diamond cubic Si [Fd-3m], interstitial Fe, charge 0, spin 1, about Td symmetry, nucleus: Si with 4 Si at 2.34 to 2.38 Å and 1 Fe at 2.40 Å, 2.4 Å from the atom with the most spin, mean of 4 alike by DD-PBE0 on HSE06 geometries -> spin density integrated over the atom's Voronoi cell 0.034 electrons
monoclinic HfO2 [P21/c], Nb on Hf's site, charge -1, spin 1, about C1 symmetry, nucleus: Nb with 7 O at 2.11 to 2.28 Å, part of the defect and with the most spin by PBEsol on HSE06 geometries -> spin density integrated over the atom's Voronoi cell 1.310 electrons
4H-SiC, pair made of P replacing C and a C monovacancy (PC–VC), 4H polytype, charge 0, spin 1/2, on the hexagonal site of C and the quasi-cubic site of C, about Cs symmetry, nucleus: Si with 3 C at 1.90 to 1.92 Å, with the most spin, mean of 2 alike by PBEsol on HSE06 geometries (remark: this charge is never the stable one) -> spin density integrated over the atom's Voronoi cell 0.206 electrons
quartz (SiO₂) [P3₂21, No. 154], pair made of Mg replacing Si and N replacing O (MgSi–NO), charge 0, spin 1/2, about C1 symmetry, nucleus: Si with 3 O at 1.59 to 1.62 Å and 1 N at 1.79 Å, 1.79 Å from the atom with the most spin by PBEsol on HSE06 geometries -> spin density integrated over the atom's Voronoi cell 0.015 electrons
β-Si3N4 [P63/m], Ga on Si's site, charge 0, spin 1/2, about Cs symmetry, nucleus: Si with 4 N at 1.72 to 1.77 Å, 1.77 Å from the atom with the most spin, mean of 2 alike by DD-PBE0 on HSE06 geometries -> spin density integrated over the atom's Voronoi cell 0.001 electrons
beta-Ga₂O₃ [C2/m, No. 12], Cr replacing Ga (CrGa), charge +1, spin 1, on the Ga site with 6 O at a mean 2.00 Å, about Cs symmetry, nucleus: Cr with 6 O at 1.85 to 2.02 Å, part of the defect and with the most spin by PBEsol on HSE06 geometries -> spin density integrated over the atom's Voronoi cell 1.940 electrons
zinc-blende SiGe, B interstitial (Bᵢ), an ordered alloy, charge 0, spin 1/2, about Cs symmetry, nucleus: Si with 4 Ge at 2.32 to 2.41 Å, 2.32 Å from the atom with the most spin, mean of 2 alike by HSE06 (remark: this charge is never the stable one) -> spin density integrated over the atom's Voronoi cell 0.035 electrons, s-projected spin magnetization within the atom's PAW sphere 0.003 electrons, p-orbital spin population in the atom's PAW sphere 0.003 electrons, atomic d spin population ρd (PAW sphere) 0.004 electrons